At the r²SCAN+rVV10 level, a B atom (bonded to 3 F, and to O of the surface) of intact adsorbed BF3 on Si0.5Ge0.5(100), with OH on each dimer's Si and H on its Ge, on alternate sides of the row (coverage 0.82 per nm²) (remark: one random arrangement of the alloy) shows a shortest B–F bond of 1.35 angstrom, a longest B-F bond distance of 1.38 angstrom, an adsorbate–surface B–O bond length of 1.61 angstrom and a vertical position with respect to the top non-H surface atom prior to adsorption of 0.4 angstrom.